a (10-11) grain boundary in Ru with Cl for its tight atom by PET-MAD (a learned potential) → segregation energy per point defect -1.05 eV, grain-boundary free volume 1.07 Å